Within DFT (PBEsol), a neutral vacancy on the Br sublattice (site 2 of 2) in rhombohedral NaLi<sub>2</sub>BiBr<sub>6</sub> (R3, #146) (40-atom cell, from the pure elements) is found to have a formation enthalpy of 2.6 eV. Within r2SCAN meta-GGA, a neutral Ru-on-Ti antisite in cubic K<sub>2</sub>TiRuO<sub>6</sub> (Fm-3m, #225) (40-atom cell, from the pure elements) is found to have a formation enthalpy of 6.5 eV. Within MACE-MPA-0 (machine-learned potential), a neutral S-on-Bi antisite in tetragonal Y<sub>5</sub>Bi<sub>4</sub>S (I4/m, #87) (30-atom cell, from the pure elements) is found to have a formation enthalpy of -1.7 eV. Within DFT (PBEsol), a neutral vacancy on the W sublattice in tetragonal WPt<sub>6</sub>In (P4/mmm, #123) (32-atom cell, from the pure elements) is found to have a formation enthalpy of 0.4 eV. A neutral In vacancy in Y6PdIn2 (P-62m) (27-atom cell, from the pure elements) was studied in r2SCAN meta-GGA, where its formation enthalpy equals 2.4 eV. Within HSE06 hybrid DFT, neutral H in an interstitial position in monoclinic K<sub>2</sub>NaInP<sub>2</sub> (C2/c, #15) (24-atom cell, from the pure elements) (remark: doubtful: it includes the strain energy of another functional's geometry) is found to have a formation enthalpy of 1.4 eV. Within DFT-LDA, a neutral vacancy on the In sublattice in tetragonal Ni<sub>6</sub>InSn (P4/mmm, #123) (32-atom cell, from the pure elements) (remark: doubtful: it includes the strain energy of another functional's geometry) is found to have a formation enthalpy of 3.6 eV. Within AM05, a neutral Pt vacancy (site 1 of 4) in Pt4NiCuAl9 (Cm) (45-atom cell, from the pure elements) (remark: doubtful: it includes the strain energy of another functional's geometry) is found to have a formation enthalpy of 2.0 eV. A neutral O vacancy (site 3 of 3) in ZrTi2O6 (C2) (36-atom cell, from the pure elements) was studied in HSE06 hybrid DFT (remark: doubtful: it includes the strain energy of another functional's geometry), where its formation enthalpy equals 6.1 eV. A neutral Ru interstitial in trigonal ZrRuI<sub>6</sub> (P31m, #157) (24-atom cell, from the pure elements) was studied in DFT-LDA (remark: doubtful: it includes the strain energy of another functional's geometry), where its formation enthalpy equals 2.4 eV. A neutral vacancy on the Pd sublattice (4-fold site) in orthorhombic Pd<sub>3</sub>ZnO<sub>6</sub> (Cmmm, #65) (40-atom cell, from the pure elements) was studied in DFT (PBEsol), where its formation enthalpy equals 3.5 eV. Within DFT (PBEsol), a neutral vacancy on the Te sublattice in hexagonal HfZrCTe (P6<sub>3</sub>mc, #186) (32-atom cell, from the pure elements) is found to have a formation enthalpy of 2.9 eV. Within GAM, a neutral vacancy on the Si sublattice in rhombohedral Sn<sub>2</sub>GeSi<sub>3</sub>N<sub>8</sub> (R3m, #160) (28-atom cell, from the pure elements) (remark: doubtful: it includes the strain energy of another functional's geometry) is found to have a formation enthalpy of 7.9 eV. Within DFT-LDA, a neutral Al-on-Na antisite in NaAlSi (P4/nmm) (24-atom cell, from the pure elements) (remark: doubtful: it includes the strain energy of another functional's geometry) is found to have a formation enthalpy of 1.4 eV. A neutral Ca interstitial in tetragonal ordered Sr<sub>0.5</sub>Ca<sub>0.5</sub>O (P4/mmm, #123) (32-atom cell, from the pure elements) was studied in DFT (PBEsol), where its formation enthalpy equals 5.5 eV. A neutral vacancy on the Al sublattice in monoclinic Ga<sub>3</sub>AlN<sub>2</sub>As<sub>2</sub> (Pm, #6) (32-atom cell, from the pure elements) was studied in rMS-RPBEl (remark: doubtful: it includes the strain energy of another functional's geometry), where its formation enthalpy equals 1.1 eV.